Computed values

We ran r2SCAN+rVV10 on isolated Al atom on defective free-standing ML InSe (one V_Se, upper face) (where it lands from above) (remark: this method missed its lab check) and found that its Δz from the sheet mid-plane (positive upward) is 3.99 angstrom.
We ran r2SCAN+rVV10 on isolated Ru atom on defective free-standing ML InSe (one V_Se, upper face) (at the transition state for passing through) and found that its Δz from the sheet mid-plane (positive upward) is -3.87 angstrom, its Bader effective charge of Ru, positive for electron loss is 0.43 e, its Hirshfeld spin population of Ru, N↑ − N↓ is 2.51 μ_B, its total spin magnetic moment is 4 μ_B, its r$_{min}$(Ru–Se) is 2.53 angstrom and its energy cost of deforming the sheet is 0.71 eV.